First-principles data

formula; case; method; remark; ¹⁷O C_Q [MHz]; asymmetry parameter of the nuclear quadrupole interaction
amorphous InGaZnO4 (cooled at 3 K/ps); "O atom (bonded to 3 In and 1 Zn; 3.23 Å from the defect) at interstitial H (charge -1; as H on metal; nearest metals Zn at 1.7 Å, Zn at 1.9 Å, In at 2.2 Å, Ga at 2.7 Å and Ga at 3.1 Å)"; r2SCAN meta-GGA; "such values missed their lab check; a learned potential made the glass; usually not the lowest form at this charge; includes a lasting rearrangement of the glass"; 1.72; 0.19